Simulation summary

ErCu(TeO3)2Cl (P21/c, no. 14)
functional: r2SCAN+U
mean Bader basin volume (Er): 12.3 Å³
mean Bader basin volume (Cu): 10.7 Å³
mean Bader basin volume (Te): 20.4 Å³
mean Bader basin volume (Cl): 32.0 Å³
mean Bader basin volume (O): 14.0 Å³

BaPtS6 (P-1)
functional: HSE06 hybrid DFT
calculated least direct gap: 2.41 eV
calculated band gap with spin-orbit coupling: 2.29 eV
calculated least direct gap with spin-orbit coupling: 2.40 eV

Mg3ZrNi8 (R3m, no. 160)
functional: r2SCAN meta-GGA
volume: 13.0 Å³ per atom

C2H6O6S2Zn (Cc, no. 9)
functional: r2SCAN+rVV10
mean Bader basin volume (Zn): 9.0 Å³
mean Bader basin volume (H): 4.6 Å³
mean Bader basin volume (C): 8.0 Å³
mean Bader basin volume (O): 15.0 Å³
mean Bader basin volume (S): 14.4 Å³

LaPdScS3 (P21/m, no. 11)
functional: r2SCAN meta-GGA
reflectance (450 nm): 34 %
reflectance (550 nm): 32 %
reflectance (633 nm): 31 %
reflectance (650 nm): 31 %

YSc3Zn2 (Pmc21, no. 26)
functional: r2SCAN meta-GGA
colour CIELAB (L*): 78
colour CIELAB (a*): 2
colour CIELAB (b*): 2
colour CIELAB (C*): 3

Na2TlTaO4 (I-42m)
functional: r2SCAN meta-GGA
energy above hull: 83 meV/atom
cohesive energy: 5.15 eV/atom
density: 6.21 g/cm³
formation energy with spin-orbit coupling: -2.185 eV/atom

C12H13CdCl2N5 (P-1, no. 2)
functional: r2SCAN+rVV10 shifted to the HSE06 gap
refractive index at long wavelengths: 1.78
electronic permittivity: 3.15
refractive index at 589 nm: 1.82
birefringence at long wavelengths: 0.230
birefringence at 589 nm: 0.264
Abbe number: 25

LaSc5Zn4 (P4/mmm, no. 123)
functional: r2SCAN meta-GGA
volume: 20.9 Å³ per atom

Ca3AlP3 (Pnma)
functional: r2SCAN meta-GGA
volume: 22.8 Å³ per atom

Rb2CdI2Cl2 (Ama2)
functional: r2SCAN+rVV10
electrons per atom (filled shells, Cl 3p): 5.7
band centre from the valence band top (filled shells, Cl 3p): -1.55 eV

LiBaPb2 (P21/m)
functional: r2SCAN meta-GGA
nearest neighbours (Li–Pb): 2.84 Å
nearest neighbours (Ba–Pb): 3.70 Å

La3YAl4 (P4/mmm, no. 123)
functional: r2SCAN meta-GGA
plasma frequency: 2.98 eV
rms Fermi velocity: 5.61 ×10⁵ m/s
resistivity times mean free path: 34.3 ×10⁻¹⁶ Ω m²
lowest plasma frequency: 2.35 eV
highest plasma frequency: 3.26 eV
resistivity times mean free path along best axis: 28.9 ×10⁻¹⁶ Ω m²

SrAg2ZnF8 (P-1, no. 2)
functional: r2SCAN meta-GGA
electron mass (at 7° from [11−1]): 6.0 m_e
electron mass (at 14° from [1−10]): 14 m_e
electron mass (at 25° from [111]): 41 m_e

LaNbNi10 (Pmmm, no. 47)
functional: r2SCAN meta-GGA
site moments (La): -0.06 μB
site moments (Nb): -0.13 μB

SrCuIrO5 (C2/c, no. 15)
functional: r2SCAN+U
sizes of spin moments (with spin-orbit coupling, Cu): 0.60 μB
sizes of spin moments (with spin-orbit coupling, Ir): 0.92 μB

K6Na3GaSb4 (P63/mmc, no. 194), 121Sb nuclear gamma resonance (NGR) spectrum
functional: r2SCAN+rVV10
mean isomer shift against InSb: 0.96 mm/s

Sn(IO3)4 (P-1)
functional: r2SCAN + SOC
valence spin splitting: 0.00 meV
valence spin splitting coefficient α: 0.00 eV Å
conduction spin splitting: 0.00 meV
conduction spin splitting coefficient α: 0.00 eV Å

AgCoF3 (P-1, no. 2)
functional: HSE06 hybrid DFT
sizes of the largest moments within atomic spheres (Co): 2.65 μB

AgBi2S3Cl (P21/m, no. 11)
functional: r2SCAN meta-GGA
hole mass (at 5° from c): 0.58 m_e
hole mass (along b): 0.76 m_e
hole mass (at 5° from the normal to the bc plane): 0.80 m_e

Sr2MgIn4Ga3 (P-4m2, no. 115)
functional: r2SCAN meta-GGA
absorption of a small sphere in water (400 to 700 nm): 12 μm²/μm³
absorption of a small sphere in water (700 to 1350 nm): 4.6 μm²/μm³

C26H28Cl2CuN4O8 (P-1, no. 2)
functional: r2SCAN+rVV10
other spins edge below the valence band top: 0.65 eV
other spins edge above the conduction band bottom: 1.53 eV

SnIBr (P3m1)
functional: r2SCAN+rVV10 shifted to the HSE06 gap
calculated onset above band gap: 0.23 eV
onset of direct absorption at 10 per μm: 3.14 eV
direct absorption at 589 nm: 0.00 per μm
efficiency of an ideal solar cell 0.5 μm thick by direct absorption: 7.6 %

ScTiNb (P4/nmm, no. 129)
functional: r2SCAN meta-GGA
formation energy: 0.06 eV per atom